DFT-PBEsol predicts that a (010)-oriented surface of SiSn [Pnnm] (slab thickness 12.7 Å, H-passivated) has a γ (relative to bulk and molecular H2) of 0.302 J/m².
DFT-PBEsol predicts that a Si-for-Sn substitution (Si_Sn) in lanthanum tin oxide (La5Sn3O) [P63/mcm] (on 1 of 12 sublattice sites) has a ΔE_sub of 0.40 eV.
TASK predicts that a (010)-oriented surface of Au-Cu-In compound Au3Cu2In [Cmmm] (d_slab = 19.4 Å) has an E_vac − E_F of 4.29 eV.
DFT-r2SCAN predicts that a (110)-oriented surface of niobium telluride (Nb5Te4) [I4/m] (d_slab = 14.5 Å) has a γ_surf of 0.36 J/m².
DFT-HSE06 predicts that the Ba-Pt-Pd-Ga compound Ba2PtPdGa6 [R-3m] (remark: doubtful: it includes the strain energy of another functional's geometry) has a heat of formation of -0.65 eV/atom.
DFT-PBEsol gives a neutral Rh monovacancy (V_Rh) in Ti-Rh-Sn compound TiRh2Sn [I4/mmm] (cell size N_atoms = 32) (remark: doubtful: the average over energy may be far from the value at the Fermi level itself, and can even change the other way) a N(E) within ~0.4 eV of E_F of 0.504 states/eV per atom.
DFT-PBEsol gives a slab cut parallel to the (110) plane of Ta-In compound Ta3In (~7 Å thick) an E_vac − E_F of 4.80 eV.
PET-MAD-S 1.6 (machine-learned potential) predicts that Ta4VTiHf2Ge4 [Amm2] has a heat of formation of -0.47 eV/atom.
DFT-HSE06 gives a (001)-oriented surface of magnesium lead sulfide (MgPb2S3) [Immm] (d_slab = 12.2 Å) an EA of 3.07 eV.
PET-OMat-S+D3(BJ) (machine-learned potential) gives lanthanum tin iodide (La2SnI2) [P-3m1] a softest optical mode frequency at q = 0 (negative if unstable) of 52.71 cm⁻¹.
SOGGA gives Rh2PdZn3 [P4/mmm] a N(E) within ~0.2 eV of E_F of 0.440 states/eV per atom.
HISS predicts that the (11-20) surface of Mo2CSi [P-6m2] (5.9 Å film) has a N(E) within ~0.2 eV of E_F of 0.325 states/eV per atom.
DFT (LDA) predicts that the Ti-In-Al compound Ti3InAl2 [P4/mmm] has a N(E) within ~0.2 eV of E_F of 0.899 states/eV per atom.
DFT-r2SCAN predicts that zirconium titanium nitride (Zr3TiN4) [C2/m] has a cell parameter a of 10.57 angstrom, a length of lattice vector b of 3.190 angstrom, a c of 5.526 angstrom and a conventional-cell β of 99.99 deg.
DFT (LDA) gives Ga2PSb [I-42d] (remark: doubtful: it includes the strain energy of another functional's geometry) a heat of formation of -0.23 eV/atom.
DFT-HSE06 predicts that the Na-Nb-Rh-In compound NaNbRhIn [F-43m] has a modulus of rigidity (Hill average) of 55.90 GPa, a Young's modulus (Voigt–Reuss–Hill average) of 147.4 GPa, a C11 of 191.1 GPa, a C12 of 107.2 GPa, a C44 of 67.76 GPa and a Poisson's ratio ν_H in the Hill approximation of 0.318.
rev-vdW-DF2 predicts that GaIn3TeSe2S [Pm] has an average electron effective mass of 0.08 m_e.
DFT-PBEsol predicts that a neutral Pd-on-Ni antisite defect (Pd_Ni) (site 2 of 4) in Co-Pd-Ni compound CoPd2Ni9 [P4/mmm] (48-atom supercell, elemental reference states) has a ΔE_f of 0.16 eV.
rev-vdW-DF2 gives the (100) surface of HfTi2Ga2 [P4/mbm] (3.6 Å film) an E_vac − E_F of 4.29 eV.
DFT-PBEsol gives the Sc-Co-Cu compound Sc4CoCu3 [P4/mmm] a magnetic moment of 0.04 Bohr magnetons per atom.
DFT-PBEsol gives a (100)-oriented surface of calcium palladium antimonide (Ca2Pd3Sb2) [C2/m] (d_slab = 14.9 Å) a γ_surf of 0.81 J/m².
DFT-r2SCAN gives Pd substituting for Cu in Cu2CdGeTe4 [I-42m] (1 in 8) a ΔE_sub of 0.25 eV.
DFT-PBEsol predicts that a (10-11) film of Mn3Sn2 (about 9 Å thick, with Si for the outermost Sn) (remark: doubtful) has an E_vac − E_F of 4.61 eV.
DFT-HSE06 predicts that a (010)-oriented surface of Ba-Ag-Sn compound Ba3Ag4Sn2 [C2/m] (d_slab = 7.2 Å) has an E_vac − E_F of 3.16 eV.
HSE06+D3 predicts that an atomically thin sheet of calcium cadmium iodide (CaCdI4) [C2/m] (1-layer slab) has a calculated E_g of 3.50 eV.
DFT-PBEsol gives a (11-20)-oriented surface of Y-Pd-Cu-Zn compound Y4PdCu2Zn [R-3m] (d_slab = 4.9 Å) an E_vac − E_F of 3.17 eV.
MS0 gives MoCr4Ir [F-43m] a N(E) within ~0.4 eV of E_F of 0.905 states/eV per atom.
DFT-PBEsol gives a neutral Si monovacancy (V_Si) in palladium aluminum silicide (PdAl4Si) [I41/amd] (48-atom supercell, elemental reference states) a ΔE_f of 1.02 eV.
DFT-PBEsol predicts that CoPt4Ni4 [I4/mmm] has a bulk modulus B of 242 GPa.
DFT-HSE06 gives the (11-20) surface of RbMnVBr6 [P312] (6.7 Å film) a largest on-site spin moment of 4.529 μB.
DFT-HSE06 gives a (11-20)-oriented surface of Ba-Cu-Zn compound Ba2CuZn [R3m] (d_slab = 4.5 Å) (remark: doubtful: it includes the strain energy of another functional's geometry) a γ_surf of 0.45 J/m².
HSE03 predicts that a Ti-for-vanadium substitution (Ti_V) in niobium vanadium oxide (Nb2VO6) [P42/mnm] (on 1 of 4 sublattice sites) (remark: not the ground state) has a total spin magnetic moment of the cell of 11 μB and a largest on-site spin moment of 2.154 μB.